formula	symmetry	system	functional	remark	result
Fe₃Si₄B	I4/mcm, tetragonal	double counting: fixed, bands: pbesol, kelvin: 600	PBEsol+DMFT at 600 K with a fixed double counting, paramagnetic	-	DMFT gap in the paramagnetic phase 0.0 eV; DMFT quasiparticle mass enhancement m*/mb 1.38; linear specific-heat coefficient γ (DMFT, per f.u.) 20.5 mJ/(mol K²); largest dynamically screened local magnetic moment along a single axis in the paramagnetic phase (DMFT) 0.28 μ_B; largest instantaneous local magnetic moment along one axis from DMFT 1.67 μ_B
CoNi	P3̄m1, trigonal	double counting: fixed, bands: pbesol, kelvin: 600	PBEsol+DMFT at 600 K with a fixed double counting, paramagnetic	-	DMFT gap in the paramagnetic phase 0.0 eV; DMFT quasiparticle mass enhancement m*/mb 1.97; linear specific-heat coefficient γ (DMFT, per f.u.) 21.6 mJ/(mol K²); largest dynamically screened local magnetic moment along a single axis in the paramagnetic phase (DMFT) 0.73 μ_B; largest instantaneous local magnetic moment along one axis from DMFT 1.61 μ_B
Pr₃Lu₃CrSbTe	P6̄2m, hexagonal	-	r2SCAN+DMFT at 600 K with a fixed double counting, paramagnetic	4f levels left out; 4f moments left out	DMFT gap in the paramagnetic phase 0.0 eV; DMFT quasiparticle mass enhancement m*/mb 1.39; DMFT instantaneous local magnetic moment 2.71 μ_B
TiMo₄Co₃	R3̄m, rhombohedral	j: 0.45, double counting: fixed, kelvin: 600	PBEsol+DMFT at 600 K with J = 0.45 eV and a fixed double counting, paramagnetic	-	DMFT gap in the paramagnetic phase 0.0 eV; DMFT quasiparticle mass enhancement m*/mb 1.60; linear specific-heat coefficient γ (DMFT, per f.u.) 64.2 mJ/(mol K²); largest dynamically screened local magnetic moment along a single axis in the paramagnetic phase (DMFT) 0.60 μ_B; largest instantaneous local magnetic moment along one axis from DMFT 1.77 μ_B
Ti₄CrMnInAl	R3m, rhombohedral	-	PBEsol+DMFT at 600 K with a fixed double counting, paramagnetic	-	DMFT gap in the paramagnetic phase 0.0 eV; DMFT instantaneous local magnetic moment 3.09 μ_B; long-time μ_loc (DMFT) 2.35 μ_B
FeCoPt2	I4/mmm	double counting: fixed, kelvin: 600	r2SCAN+DMFT at 600 K with a fixed double counting, paramagnetic	-	DMFT gap in the paramagnetic phase 0.0 eV
Co3Ni4H3	R-3m	double counting: fixed, bands: r2scan, kelvin: 600	r2SCAN+DMFT at 600 K with a fixed double counting, paramagnetic	-	DMFT gap in the paramagnetic phase 0.0 eV; largest dynamically screened local magnetic moment along a single axis in the paramagnetic phase (DMFT) 0.61 μ_B; largest instantaneous local magnetic moment along one axis from DMFT 1.52 μ_B
MnTh₂N₃	Immm, orthorhombic	double counting: following, bands: r2scan, kelvin: 600	r2SCAN+DMFT at 600 K, paramagnetic	-	DMFT gap in the paramagnetic phase 0.0 eV; largest dynamically screened local magnetic moment along a single axis in the paramagnetic phase (DMFT) 1.57 μ_B; largest instantaneous local magnetic moment along one axis from DMFT 2.33 μ_B